First-principles data

Formula  System  Functional  Remark  Quadrupole coupling C_Q of ¹⁷O [MHz]
amorphous InGaZnO4 (cooled at 3 K/ps)  O atom (bonded to 1 In and 2 Ga; to 1 In, 2 Ga and 1 Zn without the defect; 3.01 Å from the defect) at an O vacancy (charge 0; the missing O was bonded to 1 In, 1 Ga and 2 Zn; nearest metals In at 1.5 Å, Ga at 1.8 Å, Zn at 2.2 Å, Zn at 2.7 Å and Ga at 3.5 Å)  LAK on r²SCAN geometries  such values missed their lab check; a learned potential made the glass; includes a lasting rearrangement of the glass  -3.21